| formula | symmetry | functional | maximum local magnetic moment [μ_B] | magnetic polarization J [T] | energy gain of the FM state over the most stable alternative spin configuration [meV per magnetic atom] |
|---|---|---|---|---|---|
| MnCrO(AsO4) | C2/c, #15 | r2SCAN meta-GGA | 4.16 | 0.25 | -79 |